When a Sc3MgRu2(0 0 1) slab (space group P4/mmm) is calculated with r²SCAN, the surface energy γ is 0.8 J/m^2. When LaCoN3 (space group C2/m) (temperature: 900, carriers: electrons, doping: 19) is calculated with AMSET, without screening, in r2SCAN with spin-orbit coupling, the μe (AMSET, 900 K) is 1 cm² V⁻¹ s⁻¹, the S (AMSET, ne = 10¹⁹ cm⁻³, T = 900 K) is -618 uV/K and the maximum n-type power factor at 900 K (AMSET) is 7.4 μW/(cm K²). We ran r²SCAN on a RbAu3In4(0 0 1) slab (space group P4/mmm) and found that its work function Φ is 1.9 eV. When V3Ni7 (space group C2/m) is calculated with r²SCAN, the ΔHf is -0.2 eV per atom.